First-principles data

According to r2SCAN+rVV10, CsAuSe in Cmcm (gap: own, wavelength: 589, thickness: 500) has a calculated absorption onset offset E_onset − Eg of 0.36 eV, a calculated Kane energy EP of the lowest direct interband transition of 1.38 eV, a polarization anisotropy of the absorption onset of 0.41 eV, an absorption coefficient at 589 nm of 0.00 per μm, a maximum theoretical power conversion efficiency (PCE) of a solar absorber layer 500 nm thick of 12.0 % and an index of refraction at 589 nm of 2.48.
According to an independent-particle absorption spectrum (r2SCAN, shifted to HSE06's gap), Rb2Na2BeP2 in R-3m (gap: HSE06, wavelength: 589, thickness: 500) has a calculated absorption onset offset E_onset − Eg of 0.83 eV, a polarization anisotropy of the absorption onset of 0.46 eV, an absorption coefficient at 589 nm of 0.28 per μm and a maximum theoretical power conversion efficiency (PCE) of a solar absorber layer 500 nm thick of 12.5 %.
According to an independent-particle absorption spectrum (r2SCAN, shifted to G0W0's gap), BaSnH in P2_1/m (gap: G0W0, wavelength: 1064, thickness: 500) has a calculated absorption onset offset E_onset − Eg of 0.52 eV, a polarization anisotropy of the absorption onset of 0.53 eV, an absorption coefficient at 1064 nm of 2.34 per μm, a maximum theoretical power conversion efficiency (PCE) of a solar absorber layer 500 nm thick of 10.4 %, an index of refraction at 1064 nm of 3.94 and a Δn at 1064 nm of 1.208.
At the an independent-particle absorption spectrum (r2SCAN, shifted to HSE06's gap) level, LiCa3NbN4 in P-1 (gap: HSE06, wavelength: 800, thickness: 500) shows a calculated absorption onset offset E_onset − Eg of 0.18 eV, an index of refraction at 800 nm of 2.37 and a Δn at 800 nm of 0.128.
According to an independent-particle absorption spectrum (r2SCAN, shifted to HSE06's gap), ScAlCO in R-3m (gap: HSE06, wavelength: 589, thickness: 500) has a calculated absorption onset offset E_onset − Eg of 1.75 eV, a polarization anisotropy of the absorption onset of 0.04 eV, an absorption coefficient at 589 nm of 0.00 per μm and a maximum theoretical power conversion efficiency (PCE) of a solar absorber layer 500 nm thick of 2.9 %.
According to an independent-particle absorption spectrum (r2SCAN, shifted to G0W0's gap), Hg8Sb3O4F15 in P-1 (gap: G0W0, wavelength: 589, thickness: 500) has a calculated absorption onset offset E_onset − Eg of 0.11 eV, an index of refraction at 589 nm of 1.86 and a Δn at 589 nm of 0.278.
According to an independent-particle absorption spectrum (r2SCAN, shifted to HSE06's gap), GeBrCl4 in P-3 (gap: HSE06, wavelength: 589, thickness: 500) has a calculated absorption onset offset E_onset − Eg of 2.17 eV, an absorption coefficient at 589 nm of 0.00 per μm, a maximum theoretical power conversion efficiency (PCE) of a solar absorber layer 500 nm thick of 0.1 %, an index of refraction at 589 nm of 1.65 and a Δn at 589 nm of 0.107.
At the an independent-particle absorption spectrum (r2SCAN, shifted to HSE06's gap) level, MgIn2Se4 in P-1 (gap: HSE06, wavelength: 1550, thickness: 500) shows a calculated absorption onset offset E_onset − Eg of 0.22 eV, an index of refraction at 1550 nm of 2.51 and a Δn at 1550 nm of 0.069.
According to an independent-particle absorption spectrum (r2SCAN+rVV10, shifted to HSE06's gap), Zn2B2O5 in Cm (gap: HSE06, wavelength: 589, thickness: 500) has a calculated absorption onset offset E_onset − Eg of 0.35 eV, a polarization anisotropy of the absorption onset of 0.97 eV, an absorption coefficient at 589 nm of 0.00 per μm, a maximum theoretical power conversion efficiency (PCE) of a solar absorber layer 500 nm thick of 0.0 %, an index of refraction at 589 nm of 1.69 and a Δn at 589 nm of 0.081.
According to an independent-particle absorption spectrum (r2SCAN, shifted to HSE06's gap), TlSbS2 in Pm (gap: HSE06, wavelength: 589, thickness: 500) has a calculated absorption onset offset E_onset − Eg of 0.18 eV, a polarization anisotropy of the absorption onset of 0.38 eV, an absorption coefficient at 589 nm of 21.85 per μm, a maximum theoretical power conversion efficiency (PCE) of a solar absorber layer 500 nm thick of 25.3 %, an index of refraction at 589 nm of 4.08 and a Δn at 589 nm of 1.375.
According to an independent-particle absorption spectrum (r2SCAN, shifted to HSE06's gap), NbOBr2 in P-1 (gap: HSE06, wavelength: 589, thickness: 500) has a calculated absorption onset offset E_onset − Eg of 0.31 eV, an index of refraction at 589 nm of 2.59 and a Δn at 589 nm of 0.687.
According to an independent-particle absorption spectrum (r2SCAN+rVV10, shifted to HSE06's gap), Cs4ZrTe3Se in Pnma (gap: HSE06, wavelength: 589, thickness: 500) has a calculated absorption onset offset E_onset − Eg of 0.01 eV, an index of refraction at 589 nm of 2.26 and a Δn at 589 nm of 0.065.
At the an independent-particle absorption spectrum (r2SCAN, shifted to HSE06's gap) level, AsPSe3 in P3 (gap: HSE06, wavelength: 589, thickness: 50) shows a calculated absorption onset offset E_onset − Eg of 0.13 eV, an index of refraction at 589 nm of 4.05 and a Δn at 589 nm of 1.017.
According to an independent-particle absorption spectrum (PBEsol, shifted to HSE06's gap), Ba2MgMoN4 in P3_121 (gap: HSE06, wavelength: 589, thickness: 500) has a calculated absorption onset offset E_onset − Eg of 0.30 eV, an index of refraction at 589 nm of 2.54 and a Δn at 589 nm of 0.049.
At the an independent-particle absorption spectrum (r2SCAN, shifted to G0W0's gap) level, KMoAsO6 in P312 (gap: G0W0, wavelength: 589, thickness: 500) shows a calculated absorption onset offset E_onset − Eg of 0.44 eV, an index of refraction at 589 nm of 2.03 and a Δn at 589 nm of 0.213.
At the an independent-particle absorption spectrum (r2SCAN, shifted to HSE06's gap) level, LuGaF6 in R-3 (gap: HSE06, wavelength: 589, thickness: 500) shows a calculated absorption onset offset E_onset − Eg of 0.14 eV, a polarization anisotropy of the absorption onset of 0.01 eV, an absorption coefficient at 589 nm of 0.00 per μm, a maximum theoretical power conversion efficiency (PCE) of a solar absorber layer 500 nm thick of 0.0 %, an index of refraction at 589 nm of 1.43 and a Δn at 589 nm of 0.001.
According to an independent-particle absorption spectrum (r2SCAN+rVV10, shifted to HSE06's gap), rock-salt AgCl in Fm-3m (gap: HSE06, wavelength: 589, thickness: 500) has a calculated absorption onset offset E_onset − Eg of 2.21 eV, a polarization anisotropy of the absorption onset of 0.00 eV, an absorption coefficient at 589 nm of 0.00 per μm and a maximum theoretical power conversion efficiency (PCE) of a solar absorber layer 500 nm thick of 0.0 %.
According to an independent-particle absorption spectrum (r2SCAN, shifted to HSE06's gap), Na6Te5 in R-3m (gap: HSE06, wavelength: 589, thickness: 500) has a calculated absorption onset offset E_onset − Eg of 0.76 eV and a Δn at 589 nm of 3.902.
According to an independent-particle absorption spectrum (r2SCAN, shifted to G0W0's gap), baddeleyite-type TiO2 in P2_1/c (gap: G0W0, wavelength: 315, thickness: 500) has a calculated absorption onset offset E_onset − Eg of 0.04 eV, a polarization anisotropy of the absorption onset of 0.18 eV, an absorption coefficient at 315 nm of 4.81 per μm, a maximum theoretical power conversion efficiency (PCE) of a solar absorber layer 500 nm thick of 0.1 %, an index of refraction at 315 nm of 3.18 and a Δn at 315 nm of 0.446. As measured, TiO2 (phase not stated) has a refractive index of 2.58 and a size of the birefringence of 0.287 (single crystal).
According to an independent-particle absorption spectrum (r2SCAN, shifted to G0W0's gap), InTiO3 in P-31m has a calculated absorption onset offset E_onset − Eg of 0.79 eV.
According to an independent-particle absorption spectrum (r2SCAN, shifted to G0W0's gap), GaTiO3I in R-3 has a calculated absorption onset offset E_onset − Eg of 0.17 eV.
According to an independent-particle absorption spectrum (r2SCAN, shifted to HSE06's gap), CsZnAs in Imma (gap: HSE06, wavelength: 589, thickness: 500) has a calculated absorption onset offset E_onset − Eg of 0.19 eV, a polarization anisotropy of the absorption onset of 0.99 eV, an absorption coefficient at 589 nm of 1.52 per μm, a maximum theoretical power conversion efficiency (PCE) of a solar absorber layer 500 nm thick of 23.3 %, an index of refraction at 589 nm of 3.00 and a Δn at 589 nm of 1.061.
According to an independent-particle absorption spectrum (r2SCAN+rVV10, shifted to HSE06's gap), cubic K2TeCl6 (gap: HSE06, wavelength: 589, thickness: 500) has a calculated absorption onset offset E_onset − Eg of 0.31 eV, a polarization anisotropy of the absorption onset of 0.00 eV, an absorption coefficient at 589 nm of 0.00 per μm, a maximum theoretical power conversion efficiency (PCE) of a solar absorber layer 500 nm thick of 1.4 % and a νd of 11.1.
At the an independent-particle absorption spectrum (r2SCAN, shifted to HSE06's gap) level, TlAu(CN)4 in C2/m (gap: HSE06, wavelength: 589, thickness: 500) shows a calculated absorption onset offset E_onset − Eg of 0.21 eV and a polarization anisotropy of the absorption onset of 0.73 eV.